Q: What does r2SCAN meta-GGA give for the Mn-Co compound Mn2Co (space group I4/mmm)?
A: The root mean square Fermi velocity is 2.17 10⁵ m/s, the ωp (E ∥ a) is 1.32 eV, the plasma frequency for light polarized along b is 1.32 eV and the c-axis plasma frequency is 0.77 eV.

Q: What does r2SCAN meta-GGA give for the (201) surface plane of Pt-Al compound Pt9Al (space group P-1)?
A: The work function Φ is 5.6 eV.

Task: estimate the r2SCAN meta-GGA result for PaTa2 (space group I4/mmm).
Answer: shear modulus 35 GPa and Young modulus 96 GPa

Task: estimate the r2SCAN meta-GGA result for rock-salt ScO.
Answer: net spin moment 0.0 μ_B/atom

Q: What does HSEsol give for the barium cadmium zinc selenide BaCd18Zn17Se36 (space group Fmm2)?
A: The heat of formation is -0.8 eV per atom.

Q: What does RPA, on RPBE's structures give for the (111) surface plane of Ni-Pd-Cu-In compound NiPdCuIn (space group Pmmm) (sites: 2)?
A: The RPA adsorption energy of CO is -1.31 eV.

Q: What does DD-r²SCANH with spin-orbit coupling give for ordered BaW0.5Mo0.5O4 (space group I-4)?
A: The theoretical band gap is 7.2 eV.

Q: What does r2SCAN meta-GGA give for the Sc-Cu compound Sc3Cu5 (space group P-62m)?
A: The theoretical band gap is 0.0 eV.

Task: estimate the r²SCAN+rVV10 result for ordered SiSe0.5S1.5 (space group P42/nmc).
Answer: heat of formation -0.7 eV per atom

Q: What does r²SCAN+U give for the (120) surface of Mn2GeO4 (space group Imma)?
A: The surface energy is 1.0 J/m².

Task: estimate the r2SCAN meta-GGA result for the (331) surface plane of lithium magnesium oxide Li6MgO4 (space group Fd-3m).
Answer: surface energy 1.0 J/m²

Q: What does r2SCAN meta-GGA give for interstitial Ag in TaReO6 (space group Pc)?
A: The lattice volume expansion due to a single silver interstitial is 10.2 Å³ and the net cell magnetic moment change ΔM for one added Ag atom is 0.00 Bohr magnetons.

Task: estimate the r²SCAN+rVV10 result for the (110) ordered NbPtIn0.75Ga0.25 surface (space group P-43m).
Answer: work function Φ 4.4 eV

Task: estimate the HSE06 hybrid DFT result for Cu16Cd8Sn7MoTe24Se8 (space group Cm).
Answer: theoretical band gap 0.8 eV

Q: What does r²SCAN+rVV10 give for AgSO3 (space group P321)?
A: The volumetric mass density is 4.33 g/cm³, the ΔE vs. competing phases is 55 meV per atom and the cohesive energy per atom is 3.97 eV per atom.

Task: estimate the r²SCAN+rVV10 result for Sc5PbB8Bi (space group P3m1).
Answer: incompressibility 104 GPa

Q: What does HSE06 hybrid DFT give for Bi2W4SeS7Cl6 (space group P3)?
A: The theoretical band gap is 1.9 eV.

Q: What does r2SCAN meta-GGA give for ReAu3AlSi (space group P21/m)?
A: The volumetric mass density is 14.63 g/cm³, the ΔE vs. competing phases is 19 meV per atom, the cohesive energy per atom is 4.62 eV per atom and the total density of states (TDOS) at EF is 0.23 per eV per atom.

Task: estimate the r2SCAN meta-GGA result for the (103) surface plane of Ti-Fe-Co compound TiFeCo (space group Imma).
Answer: work function Φ 4.3 eV

Task: estimate the r2SCAN meta-GGA result for PbGaSbO4 (space group P42/m).
Answer: incompressibility 77 GPa

Task: estimate the r²SCAN+rVV10 result for Na16Hg3Te8 (space group R-3m).
Answer: incompressibility 21 GPa

Q: What does r²SCANh give for Cu16MnB15S32 (space group P-4)?
A: The heat of formation is -0.5 eV per atom.

Task: estimate the r2SCAN meta-GGA result for the cadmium gallium nitride CdGa39N40 (space group I-4).
Answer: volume per atom 11 A^3/atom

Q: What does r²SCAN+D4 give for ordered W0.75Mo0.25S2 (space group P-6m2)?
A: The heat of formation is -0.9 eV per atom.